First-principles data

DFT-r2SCAN predicts that the V2TiN (100) surface (space group P4/nmm, tetragonal) (top layer V2TiN, then V2TiN) has a site-projected magnetic moment of the outermost V atoms of 1.62 μ_B.
r²SCAN+rVV10 with HSE06 band edges gives Mg_Ga in AlGaAg2Te4 (space group I-4, tetragonal) (defect formation energy minimized over growth conditions) an E_f(q = 0, EF = E_VBM) of 0.85 eV and an E_f(q = -1, EF = E_VBM) of 0.90 eV.